substitutional In at the Mo site 2.4 Å below the Si-terminated (10-11) surface of hexagonal MoSi2 by rev-vdW-DF2 (remark: metastable, as a structure with a displaced host atom lies over 1 eV lower) => height of the indium atom over the uppermost atoms of the pristine surface -2.23 Å, In displacement from the ideal lattice site 0.18 Å, nearest In–Si separation 2.68 Å, nearest In–Mo separation 3.08 Å, q_Bader(In) 0.37 e, maximum host-atom displacement 0.53 Å
indium incorporated at one Al lattice site 2.9 Å beneath the NiAl(100) surface (Al-terminated) by rev-vdW-DF2 => height of the indium atom over the uppermost atoms of the pristine surface -2.79 Å, In displacement from the ideal lattice site 0.06 Å, nearest In–Ni separation 2.61 Å, nearest In–Al separation 2.89 Å, q_Bader(In) 0.14 e, maximum host-atom displacement 0.18 Å
Ni/Si-terminated NiSi(010) with one Si atom 1.6 Å below the surface replaced by In, b < a < c setting by rev-vdW-DF2 (remark: metastable, as a structure with a displaced host atom lies lower) => height of the indium atom over the uppermost atoms of the pristine surface -1.49 Å, In displacement from the ideal lattice site 0.22 Å, nearest In–Ni separation 2.49 Å, nearest In–Si separation 2.74 Å, q_Bader(In) 0.51 e, maximum host-atom displacement 0.43 Å